Simulation summary

A Ga atom (bonded to 5 O; 3.76 Å from the defect) at an O vacancy holding one H (charge -1; as H on metal; the missing O was bonded to 2 In and 1 Ga; nearest metals In at 1.9 Å, In at 1.9 Å, Ga at 1.9 Å, In at 3.3 Å and Ga at 3.5 Å) in a-InGaO (In:Ga = 1:2) was studied in LAK on r2SCAN geometries (remark: such values missed their lab check; a learned potential made the glass; metals trap two of the electrons, and in HSE06 such forms are almost never as stable as charge +1), where its C_Q(⁷¹Ga) equals 21.7 MHz.
Within LAK on r2SCAN geometries, an O atom (bonded to 1 In and 2 Ga at 1.87 to 2.09 Å) in a-InGaO (In:Ga = 1:5) (defect-free, melt-quenched sample 5) (remark: such values missed their lab check; a learned potential made the glass) is found to have a C_Q(¹⁷O) of 4.36 MHz.
An O atom (neighbours In at 2.05 Å (which has 4 O), Zn at 2.08 Å (5 O), In at 2.20 Å (6 O), In at 2.26 Å (6 O); 1.77 Å from the defect) at an O vacancy (charge +2; the missing O was bonded to 4 In; nearest metals In at 2.0 Å, In at 2.2 Å, In at 2.3 Å, In at 2.3 Å and Ga at 3.4 Å) in amorphous oxide with a metal composition of In:Ga:Zn = 10:1:1 (smeared by 1 eV, energy axis anchored to the peak position measured for ZnO) was studied in r2SCAN with a full core hole (remark: such values missed their lab check; a learned potential made the glass), where its E$_{onset}$ (O K-edge, σ = 0.25 Mb) equals 531.35 eV, its centre of gravity of the oxygen K-edge X-ray absorption spectrum over 528–548 eV equals 538.26 eV, its X-ray absorption peak energy E$_{p}$ (O K edge, 1st of 4 peaks) equals 533.8 eV, its O K-edge photoabsorption peak location (no. 2 of 4) equals 537.7 eV, its E$_{peak}$ (O K-edge absorption, peak 3 of 4) equals 544.0 eV and its O K-edge XAS peak position (4th of 4 peaks) equals 547.3 eV.
Within r2SCAN-D4/SMD//B3LYP-D4, the Si-Si bond oxidation of SiH$_{3}$-SiH$_{3}$ (silicon cluster model) by H$_{2}$O$_{2}$ in aqueous solution (2 extra explicit H2O, [etchant] = 1 M, multistep oxidation pathway) (remark: this method missed its lab check; the change with temperature is unreliable) is found to have a log10 k (Eyring, per bond, k in s⁻¹, 80 °C, 1 M etchant) of -5.4.
Within optB88-vdW//rev-vdW-DF2, Si$_{3}$H$_{8}$/N(CH$_{3}$)$_{2}$-covered tetragonal MoSi$_{2}$(112) (Si-terminated, 4.0 N(CH$_{3}$)$_{2}$/nm²) (slab cell with a surface area of 1.24 nm²) (remark: the same calculation in rev-vdW-DF2 missed its lab check on clean surfaces) is found to have a binding energy to the surface (negative if bound) of -0.61 eV and an adsorption energy relative to that on the clean surface (positive = destabilized) of 0.03 eV.
An In atom (bonded to 6 O; 3.58 Å from the defect) at interstitial H (charge -1; as H on metal; nearest metals In at 1.8 Å, In at 2.0 Å, In at 2.1 Å, Ga at 3.2 Å and In at 3.5 Å) in a-InGaO (In:Ga = 2:1) was studied in HSE06 on r2SCAN geometries (remark: such values missed their lab check, which had only other elements; a learned potential made the glass; usually not the lowest form at this charge), where its ¹¹⁵In nuclear quadrupole coupling constant (C_Q) equals 285 MHz.
O on As's site in Al4Sb3As [P-43m] (an ordered alloy) was studied in DD-RSH-CAM (remark: a further charge may be stable; this method missed its lab check), where its highest stable charge state equals 1 e and its minimum stable charge state equals -1 e.
A B dopant on an Al site in Al$_{7}$ScN$_{8}$ [Cm] (ordered compound, not a random alloy, Wyckoff site 4b, 4 × N at d$_{avg}$ = 1.89 Å) was studied in HSE06 hybrid DFT (remark: a charge may not be stable; the host's gap may be too narrow), where its (0/-) charge transition level below the CBM equals 0.01 eV.
The etch step *GeF + HCl(g) → *GeF-Cl + H (on 1 O) (HCl splitting its H-Cl bond) on fluorine-terminated rutile GeO$_{2}$(110), terminal F 5.6 nm⁻², bridging F 5.6 nm⁻² (A$_{cell}$ = 1.07 nm²) was studied in r2SCAN+rVV10 (remark: not checked against measurements; sensitive to the slab's thickness), where its energy change on adsorption of the intact reactant (negative if bound) equals -0.28 eV.
the gas-phase ion-pair formation e⁻ + MgCp(OSiMe3) → Mg(OSiMe3)⁺ (rearranged) + Cp⁻ + e⁻ was studied in B2GP-PLYP-D3(BJ)//ωB97X-D3(BJ) (remark: not checked against measurements), where its thermodynamic threshold energy at 0 K equals 8.82 eV.
the reaction Si2H6* → 2 SiH3* on Ni/Si-terminated NiSi(111) precovered with 1.3 iPr-amd per nm² (1.54 nm² cell, iPr-amd: N,N'-diisopropylacetamidinate) was studied in harmonic transition-state theory on rev-vdW-DF2 (remark: this method missed its lab check on clean surfaces' barriers; an adsorbed state may be short-lived), where its log₁₀ of the forward rate constant k$_{f}$ (s⁻¹) at 200 °C equals 5.4, its log₁₀ of the forward rate constant k$_{f}$ (s⁻¹) at 300 °C equals 6.3 and its log₁₀ of the forward rate constant k$_{f}$ (s⁻¹) at 400 °C equals 6.9.
aqueous-phase scission of the silicon–germanium bond in SiH$_{2}$(GeH$_{3}$)-GeH$_{3}$ (a molecular model for SiGe) by the NH$_{2}$O⁻ ion (associative attack at 1 molar etchant, with 3 more water molecules included explicitly) was studied in r2SCAN-D4/SMD//B3LYP-D4 (remark: this method missed its lab check; ωB97M-V's barriers for Ge and SiGe are far above those from measured etch rates), where its Δ‡G at 25 °C (greatest increase from the reactants or any preceding local minimum) equals 34.8 kJ/mol and its log10 k (Eyring, per bond, k in s⁻¹, 25 °C, 1 M etchant) equals 6.7.
Vacancy-mediated Ca diffusion in AlRh [Pm-3m] (substituting for Rh, as a complex with a vacant Rh site) was studied in RPBE on r2SCAN geometries (remark: not checked against measurements; an upper bound; activation energies built on it missed their lab check), where its migration energy for three-dimensional diffusion equals 3.22 eV and its peak energy of the highest impurity–vacancy exchange step, measured from the most strongly bound impurity–vacancy pair equals 1.73 eV.
An O atom (bonded to 1 In and 2 Zn; 2.94 Å from the defect) at interstitial H (charge +1; as a hydroxyl; nearest metals Zn at 2.2 Å, In at 2.5 Å, In at 2.7 Å, Zn at 2.8 Å and Zn at 2.9 Å) in a-InZnO (In:Zn = 1:2) was studied in LAK on r2SCAN geometries (remark: such values missed their lab check; a learned potential made the glass), where its C_Q(¹⁷O) equals 3.61 MHz.
The V_Si–P complex in CoSi$_{2}$ [Fm-3m] (P with 4 Co and 6 Si neighbors) was studied in r2SCAN meta-GGA (remark: rough, from a coarse k-mesh), where its V$_{rel}$ equals -1.3 Å³.
A Ga atom (bonded to 5 O; 3.67 Å from the defect) at an O vacancy holding two H (charge +2; as one H on metal and a hydroxyl; the missing O was bonded to 2 In and 1 Ga; nearest metals Ga at 1.8 Å, In at 2.3 Å, In at 2.9 Å, In at 3.7 Å and Ga at 3.7 Å) in a-InGaO (In:Ga = 1:1) was studied in r2SCAN meta-GGA (remark: such values missed their lab check; a learned potential made the glass), where its C_Q(⁷¹Ga) equals -13.8 MHz and its quadrupolar asymmetry equals 0.55.